Computed values

* SrGa4Se7 (Pmn21): HSE06 with spin-orbit coupling where it matters, over all directions CBM effective mass 0.27 m₀